formula & symmetry & theory & remark & formation energy [eV/atom] & measured \\
\hline
Ga4SiO8 & C2/m, monoclinic & DFT (PBEsol) & - & -2.14 & - \\
B6N5As & R32, rhombohedral & rev-vdW-DF2 & - & -0.72 & - \\
Ta2Sb & P63/mmc & MACE-MPA-0 (machine-learned potential) & - & 0.21 & - \\
Bi4MnO8 & P63mc, hexagonal & PBE+U & - & -1.52 & - \\
InBN2 & C2/m, monoclinic & rev-vdW-DF2 & - & -0.08 & - \\
HfSiC2 & P63mc, hexagonal & r2SCAN meta-GGA & doubtful: it includes the strain energy of another functional's geometry & -0.21 & - \\
Ca2FeTaO6 & P21/m, monoclinic & PBE+U & - & -3.06 & - \\
platinum disulfide (PtS2) & P63mc, hexagonal & SevenNet-0 (machine-learned potential) & doubtful: it includes the strain energy of another functional's geometry & -0.33 & PtS2 (P-3m1): formation enthalpy -26.64 kcal/mol (298 K) \\
Ta3NbO10 & Cm & MACE-MPA-0 (machine-learned potential) & - & -2.96 & - \\
HfSnSe4 & Cmmm & DFT (PBEsol) & - & -0.66 & - \\
Pr2ZnTiO6 & Fm-3m, cubic & DFT (PBEsol) & - & -2.81 & - \\
Ca3Ag3AsP2 & P-62c, hexagonal & r2SCAN+D3(BJ)-ATM & - & -0.90 & - \\
ordered W0.5Mo0.5N & Amm2, orthorhombic & PET-OMAD-S (machine-learned potential) & - & -0.43 & - \\
Nb3VO8 & Cmmm & LAK & doubtful: it includes the strain energy of another functional's geometry & -2.95 & - \\
In2SeS & P-3m1 & PET-MAD-S 1.6+D3(BJ) (machine-learned potential) & - & -0.71 & - \\
A15 trichromium silicide & - & MACE-MPA-0 (machine-learned potential) & - & -0.33 & formation enthalpy -138 kJ/mol (298 K) \\